First-principles data

crystal	symmetry	functional	states at Fermi level with spin-orbit coupling [per eV per atom]
Ga4IrRhSr2	Amm2	r2SCAN	0.48
CrSc3K3Te8	R-3m	r2SCAN+rVV10	0.20
Zn6Au6Sr	Immm	r2SCAN	0.27
Au2K8OSe	Cmmm	r2SCAN	0.27
SnAu7Sr2	P-4m2	r2SCAN	0.30
Np2AcO8	C2/m	r2SCAN	0.71
Mn5MoTa6	Cmmm	r2SCAN	0.39
AgPt9Nb2	P4/mmm	r2SCAN	0.45